First-principles data

According to r2SCAN, CMoNTi3 (space group Imm2) (+3% uniaxial strain along [010], other dimensions held) has a mean nearest-neighbor separation of 2.038 angstrom, a shortest N–X distance (X in the first shell) of 2.044 angstrom and a maximum distance from N to its first-shell neighbors of 2.193 angstrom.
At the PBE level, Sn$_2$SiGe$_7$C$_{10}$ (space group C2) ([100], [001] shear strain component = +0.75%) shows a mean nearest-neighbor separation of 2.001 angstrom, a shortest Ge–X distance (X in the first shell) of 1.998 angstrom and a maximum distance from Ge to its first-shell neighbors of 2.030 angstrom.